First-principles data

Within r2SCAN meta-GGA, interstitial hydrogen near the interface between amorphous SiO2 and the underlying amorphous InGaZnO4 (4.1 Å inside a-SiO2 from interface 2, coordinated by 1 O (q = +1) or 1 Si (q = -1)) (remark: one site in one model; shallow levels aren't counted) is found to have a stable charge across the gap of amorphous InGaZnO4 of 1 e.